First-principles data

Formula & Space group & Theory & Result \\
\hline
ZrNb₄N₅ & No. 71 & PET-MAD-S 1.6 (machine-learned potential) & lowest optical phonon at the zone centre (negative if imaginary) -117.7 cm⁻¹ \\
Ga₂BiBr & No. 187 & DFT (LDA) & volume 28.9 Å³/atom \\
Ca₂Mn₃Ni₉As₇ & No. 174 & DFT (PBE) & magnetic moment 0.45 μB/atom \\
Ga2Al3As5 & R3m & DFT (LDA) & hole mass (harmonic mean over directions) 0.164 m_e; shear modulus (Hill average) 42.61 GPa; Young's modulus (Hill average) 107.5 GPa; elastic constant C11 140.0 GPa; elastic constant C12 46.88 GPa \\